First-principles data

| formula | space group | system | method | formation enthalpy [eV] |
|---|---|---|---|---|
| Ga4AlAs4Sb | R3m | neutral Al-on-Ga antisite (site 4 of 4), 30-atom cell, from the pure elements | r2SCAN meta-GGA | -0.3 |
| MgZnGa4O8 | C2/m, monoclinic | neutral Va_Ga center (4-fold site), 28-atom cell, from the pure elements | SevenNet-0 (machine-learned potential) | 8.8 |